Calculated properties

a mean-field microkinetic model on RPBE//rev-vdW-DF2 (worse than guessing on published processes) run on thermal ALD of Rh on Rh(100) from [RhCl(PF3)2]2, then O2, then H2, doses: 10 Pa for 2 s then 100 Pa for 10 s then 100 Pa for 10 s, with 5 s purges (remark: this model missed its lab check; saturation is unsure, as dense layers rebuild the surface) finished: lowest temperature of the ALD window (scanned from 50 to 400 °C) = 50 °C
a mean-field microkinetic model on r²SCAN+rVV10//rev-vdW-DF2 (worse than guessing on published processes) run on thermal ALD of Co on Co(0001) from Co(iPr-amd)2, then O2, then NH3, doses: 10 Pa for 2 s then 100 Pa for 10 s then 100 Pa for 10 s, with 5 s purges, iPr-amd: N,N'-diisopropylacetamidinate (remark: this model missed its lab check; the precursor already loosens a ligand as it lands; the model has no sink for the precursor's carbon, so any that stays limits growth; the precursor may be bound too weakly, as this method favours another spin; saturation is unsure, as dense layers rebuild the surface) finished: lowest temperature of the ALD window (scanned from 50 to 400 °C) = 325 °C